Simulation summary

formula & space group & system & functional & remark & result \\
\hline
hydrogenated amorphous silicon carbonitride (SiCN:H) with 39% H (modelled as Si36N22C28H54) & - & one Xe atom, at one cell's lowest site, centred 2.06 Å from the nearest atom of the undisturbed glass, closest contact Xe to H 2.90 Å & rev-vdW-DF2 on r²SCAN+rVV10 geometries & not checked against measurements; the glass is a bond-switching model & binding energy of the dissolved species in the host (free gas as zero, negative if bound) -0.04 eV \\
amorphous SiBCN with 8% H (modelled as Si28B24N54C8H10) & - & one NH3 molecule, at one cell's lowest site, centred 1.95 Å from the nearest atom of the undisturbed glass, closest contact N to B 1.61 Å & r²SCAN+rVV10 & not checked against measurements; the glass is a bond-switching model; for the intact gas, which may also react with the glass & binding energy of the dissolved species in the host (free gas as zero, negative if bound) -1.05 eV; zero-point correction to the dissolution energy 0.20 eV \\
tetragonal Al2 Cu1 & I4/mcm & Li$_\text{Cu}$ defect & optB86b-vdW on r²SCAN geometries & not checked against measurements & solution energy of Li relative to bulk Li and bulk Cu 0.56 eV \\
TiSi2 & Fddd & Pd on Si's site & r2SCAN & not checked against measurements & solution energy of Pd relative to bulk Pd and bulk Si 1.15 eV \\
amorphous Al2O3 & - & one Ar atom, at one cell's lowest site, centred 2.51 Å from the nearest atom of the undisturbed glass, closest contact Ar to O 2.69 Å & r²SCAN on r²SCAN+rVV10 geometries & not checked against measurements; a learned potential made the glass & binding energy of the dissolved species in the host (free gas as zero, negative if bound) 0.98 eV \\
additional scandium atom in the amorphous Al$_{2}$O$_{3}$ matrix & - & defect charge +3, E$_{F}$ at mid-gap, mean over cells (lowest-energy site in each) & DD-PBE0 on r²SCAN geometries & not checked against measurements; a learned potential made the glass & insertion energy relative to an isolated Sc atom -8.38 eV \\
tetragonal Si2 W1 & I4/mmm & Au$_\text{Si}$ defect, rich conditions defined by equilibrium with the elemental solids or by vacancy formation energies falling to zero, other intermetallic or compound phases disregarded & r2SCAN & not checked against measurements; may not be converged with the cell's size & solution energy of Au under W-rich conditions, relative to bulk Au 2.23 eV; solution energy of Au under Si-rich conditions, relative to bulk Au 2.70 eV \\
cubic Al3 Sc1 & Pm$\bar{3}$m & Li$_\text{Al}$ defect & PBEsol on r²SCAN geometries & not checked against measurements & solution energy of Li relative to bulk Li and bulk Al 0.31 eV \\
cubic Al2 Au1 & Fm$\bar{3}$m & Cl$_\text{i}$ defect, most stable configuration, Cl chemical potential from HCl (reactant) and H$_{2}$ (product) & PBEsol on rescaled r²SCAN geometries & not checked against measurements & solution energy without ZPE correction 3.14 eV; impurity solution energy after r2SCAN zero-point correction 3.11 eV \\
additional ruthenium atom in the amorphous HfAl$_{2}$O$_{5}$ matrix & - & defect charge +3, E$_{F}$ at mid-gap, mean over cells (lowest-energy site in each) & r2SCAN & not checked against measurements; a learned potential made the glass; the glass settled further in some cells & solution energy relative to bulk Ru 3.52 eV; insertion energy relative to an isolated Ru atom -2.75 eV \\
an extra Al atom in amorphous Nb2O5 & - & charge +3, Fermi level at mid-gap, mean over cells' lowest sites & PBEsol on r²SCAN geometries & not checked against measurements; a learned potential made the glass & solution energy relative to bulk Al -6.10 eV; insertion energy relative to an isolated Al atom -9.91 eV \\
an extra Co atom in organosilicate glass (SiCOH) with two methyl groups to three Si & - & charge +2, Fermi level at mid-gap, mean over cells' lowest sites & HSE06 on r²SCAN geometries & not checked against measurements; the glass is a bond-switching model & insertion energy relative to an isolated Co atom -0.31 eV \\
hexagonal C1 W1 & P$\bar{6}$m2 & Li$_\text{W}$ defect, rich conditions defined by equilibrium with the elemental solids or by vacancy formation energies falling to zero, other intermetallic or compound phases disregarded & PBEsol on r²SCAN geometries & not checked against measurements & solution energy of Li under W-rich conditions, relative to bulk Li 4.43 eV; solution energy of Li under C-rich conditions, relative to bulk Li 3.93 eV \\
Mo2N & I41/amd & Mn on N's site, rich limits set by the pure elements or spontaneous vacancies, ignoring other compounds & optB86b-vdW on r²SCAN geometries & not checked against measurements; the host's order may not be its lowest; the perfect host can distort, which makes this less sure & solution energy of Mn under Mo-rich conditions, relative to bulk Mn 3.97 eV; solution energy of Mn under N-rich conditions, relative to bulk Mn 4.48 eV \\
tetragonal Al3 Ti1 & I4/mmm & Zn$_\text{Ti}$ defect, rich conditions defined by equilibrium with the elemental solids or by vacancy formation energies falling to zero, other intermetallic or compound phases disregarded & r2SCAN & not checked against measurements & solution energy of Zn under Ti-rich conditions, relative to bulk Zn 2.53 eV; solution energy of Zn under Al-rich conditions, relative to bulk Zn 0.80 eV \\
additional sodium atom in the amorphous Si$_{2}$N$_{2}$O matrix & - & defect charge +1, E$_{F}$ at mid-gap, mean over cells (lowest-energy site in each) & DD-PBE0 on r²SCAN geometries & not checked against measurements; a learned potential made the glass; the guest binds to a flaw of the glass in some cells & insertion energy relative to an isolated Na atom -2.44 eV \\